According to DFT-r2SCAN, Ir-193 Moessbauer spectrometry of Ti3RhIr2Ga3 [P-62m, no. 189] has a quadrupole splitting (Ir) of 3.49 mm/s, a field gradient Vzz (Ir) of 22.6 ×10²¹ V/m² and a field gradient's asymmetry (Ir) of 0.00.
According to DFT-r2SCAN, CrNi5 [Amm2, no. 38] has a states at the Fermi level per eV per atom of its element (Cr 3d) of 0.88 and a states at the Fermi level per eV per atom of its element (Ni 3d) of 1.30.
According to DFT-r2SCAN, Ni2GeP [Pbcm, no. 57] has a width of hyperbolic range of 0.00 eV.
At the r2SCAN with spin–orbit coupling level, BaFeIrP2 [I-4m2, no. 119] shows an orbital moments (spins along c, Fe) of -0.029 μB, an orbital moments (spins along c, Ir) of 0.007 μB, an orbital moments (spins along [110], Fe) of 0.082 μB and an orbital moments (spins along [110], Ir) of 0.014 μB.
According to DFT-r2SCAN, ordered LaMnGe0.5Si0.5 [P4mm, no. 99] has a field gradient Vzz (Mn) of -0.46 ×10²¹ V/m², a field gradient's asymmetry (Mn) of 0.69, a quadrupole coupling size (Mn) of 3.66 MHz, a highest NQR line (Mn) of 1.02 MHz, a field gradient Vzz (Ge) of 2.97 ×10²¹ V/m² and a field gradient's asymmetry (Ge) of 0.00.
At the DFT-r2SCAN level, Ti4AuGeC2 [P-6m2, no. 187] shows a field gradient Vzz (Au) of -35.5 ×10²¹ V/m², a field gradient's asymmetry (Au) of 0.00, a quadrupole coupling size (Au) of 469 MHz and a highest NQR line (Au) of 235 MHz.
According to DFT-r2SCAN, MgAlF6 [Fm-3m, no. 225] has an absorption of a small sphere in water (400 to 700 nm) of 2.4 μm²/μm³ and an absorption of a small sphere in water (700 to 1350 nm) of 12 μm²/μm³.
According to r2SCAN with spin–orbit coupling, TiVCl6 [P-31m] has a magnetic anisotropy constant of 0.027 MJ/m³.
According to r2SCAN with HSE06 band edges, H at an interstitial site (H(i)) in Ba8In8O19 [Cm, no. 8] has a transition level below conduction band (+1/-1) of 0.62 eV.
At the r2SCAN+rVV10 level, NH4NaPO3F·H2O [Pc, no. 7] shows a rms displacement at 298 K (O, a) of 0.137 Å, a rms displacement at 298 K (O, b) of 0.146 Å, a rms displacement at 298 K (O, c) of 0.138 Å, a rms displacement at 298 K (N, a) of 0.139 Å, a rms displacement at 298 K (N, b) of 0.137 Å and a rms displacement at 298 K (N, c) of 0.141 Å.
According to DFT-r2SCAN, the 193Ir Mössbauer spectrum of La3Ir2 [R-3c] has a quadrupole splitting (Ir) of -1.73 mm/s, a field gradient Vzz (Ir) of -11.2 ×10²¹ V/m² and a field gradient's asymmetry (Ir) of 0.00.
At the r2SCAN with spin–orbit coupling level, ordered Rb0.5K0.5FeS2 [C2, no. 5] shows a magnetic anisotropy constant of 0.037 MJ/m³ and a magnetic anisotropy energy of 0.023 meV per magnetic atom.
At the G0W0 and the Wannier-Mott model, for the lowest exciton, which may be dark or indirect level, orthorhombic copper cadmium germanium sulfide (r2SCAN-optimized structure) (remark: with the binding by the Wannier–Mott model) shows a calculated optical gap of 1.61 eV. As measured, Cu2CdGeS4 (Pmn21) has a band gap of 2.05 eV (orthorhombic).
At the HSE06 with spin–orbit coupling level, n-type carriers in YNb3S6 [P6_3/mcm, no. 193] shows a highest power factor over relaxation time (600 K) of 23 ×10¹⁰ W/(m K² s) and a highest power factor over relaxation time (900 K) of 38 ×10¹⁰ W/(m K² s).
According to DFT-r2SCAN, HfPdAu [I4mm] has a field gradient Vzz (Au) of -18.6 ×10²¹ V/m², a field gradient's asymmetry (Au) of 0.00, a quadrupole coupling size (Au) of 246 MHz and a highest NQR line (Au) of 123 MHz.
According to DFT-r2SCAN, Au-197 Moessbauer spectrometry of Pd2PtAg2Au2 [C2/m, no. 12] has a quadrupole splitting (Au) of -0.55 mm/s, a field gradient Vzz (Au) of -5.20 ×10²¹ V/m² and a field gradient's asymmetry (Au) of 0.17.
At the r2SCAN with spin–orbit coupling level, electrons in Sb2S3 [P-1] shows a Seebeck coefficient at 300 K (doping 1e+21 per cm³) of -36 μV/K.
According to r2SCAN+rVV10, HgIn2HfBr6 [P1, no. 1] has a field gradient Vzz (Hg) of -4.51 ×10²¹ V/m², a field gradient's asymmetry (Hg) of 0.49, a quadrupole coupling size (Hg) of 42.2 MHz, a highest NQR line (Hg) of 21.9 MHz, a field gradient Vzz (Hf) of 3.83 ×10²¹ V/m² and a field gradient's asymmetry (Hf) of 0.62.
At the DFT-r2SCAN level, Ca2BiIrO6 [P2_1/c, no. 14] shows a states at Fermi level with spin-orbit coupling of 0.21 per eV per atom.
According to r2SCAN+rVV10, CoSi2(111) [Fm-3m] covered by TaO2(100) [P4_2/mnm] (remark: the work of separation and contact potential missed their lab checks) has a contact potential of -0.93 eV.
According to r2SCAN with spin–orbit coupling, FePd3 [P63/mmc] has an orbital moments (spins along c, Fe) of 0.061 μB, an orbital moments (spins along c, Pd) of 0.033 μB, an orbital moments (spins along a, Fe) of 0.069 μB and an orbital moments (spins along a, Pd) of 0.031 μB.
At the DFT-r2SCAN level, BaAu2Ge [I-4m2] shows a field gradient Vzz (Au) of -47.3 ×10²¹ V/m² and a field gradient's asymmetry (Au) of 0.47.
At the DFT-r2SCAN level, CaLaPd2Pt6B2 [P6/mmm, no. 191] shows a field gradient Vzz (Pt) of -22.5 ×10²¹ V/m², a field gradient's asymmetry (Pt) of 0.61, a field gradient Vzz (B) of -0.37 ×10²¹ V/m², a quadrupole coupling size (B) of 0.365 MHz and a highest NQR line (B) of 0.183 MHz.
At the r2SCAN+U level, a random alloy of ZnV1.5Cr0.5O4 [I41/a] shows a net spin moment of 0.00 μB/atom and a volume above Vegard's law of 0.0 %.